Formula; Space group; Theory; Modulus of elasticity in shear [GPa]; Modulus of elasticity in tension [GPa]; Negative ratio of transverse to axial strain; ρ_calc [g/cm³]; Inverse volume compressibility [GPa]; Universal anisotropic index
Sc3NiRu2; Cmmm; r2SCAN; 63.8; 166; 0.30; 6.83; 140; 0.19